Calculated properties

Compound & Symmetry & Case & Functional & Remark & Result \\
\hline
(110) Hg8Zn3TiTe12 surface & P1, No. 1 & - & r2SCAN+rVV10 & - & surface energy 0.3 J/m² \\
Ta2Nb3C4 & C2/m, No. 12 & - & r2SCAN & - & volume 12 Å³ per atom \\
CuHf6N4 & P-3m1 & (01-13) surface & r2SCAN & - & surface energy 1.7 J/m² \\
(210) A15 Mo3Os surface & Pm-3n, No. 223 & - & r2SCAN+rVV10 & - & work function 4.6 eV \\
PrCr2Si2C & P4/mmm, No. 123 & - & r2SCAN+rVV10 & 4f moments left out & magnetic moment 0.0 μB per atom \\
Ca3HoPd4 & Im-3m, No. 229 & - & r2SCAN & - & formation energy -0.7 eV per atom \\
Rb2Pt(BrO3)6 & R-3, No. 148 & - & HSE06 & - & calculated least direct gap 4.23 eV \\
(10-1) TaNi2Se2S surface & P2_1/m, No. 11 & ISPIN = 1 & r2SCAN+rVV10 & - & surface energy 0.2 J/m² \\